Computed values

Calculations on an O vacancy with added H near the interface of amorphous SiO2 on amorphous InGaZnO4 (3.1 Å into the amorphous InGaZnO4 from interface 2) with DFT-r2SCAN (remark: one site in one model; one charge is only metastable; the glass itself may hold the carrier; the passivant doesn't stay bonded at the defect; an unsure charge correction; its depth differs with its charge; the same calculation in HSE06 missed its lab check) yield a transition level above valence band of amorphous InGaZnO4 (+3/+2) of 1.77 eV. With TASK, we obtain for O vacancy with added N near the amorphous Al₂O₃/amorphous InGaZnO₄ interface (1.2 Å into the a-Al₂O₃ from interface 1) (remark: one site in one model; one charge is only metastable; the glass itself may hold the carrier; the passivant doesn't stay bonded at the defect; includes a wider rearrangement of the stack; an unsure charge correction; the same calculation in HSE06 missed its lab check) a transition level above valence band of amorphous InGaZnO4 (+5/+3) of 0.07 eV. Calculations on carbon on the oxygen site with added hydrogen near the interface of a-HfO₂ on a-InGaZnO₄ (1.0 Å into the a-InGaZnO₄ from interface 2) with DFT-HSE06 (remark: one site in one model; one charge is only metastable; the glass itself may hold the carrier; the passivant doesn't stay bonded at the defect; includes a wider rearrangement of the stack; an unsure charge correction; this method missed its lab check) yield a transition level above valence band of amorphous InGaZnO4 (+5/-1) of 3.18 eV.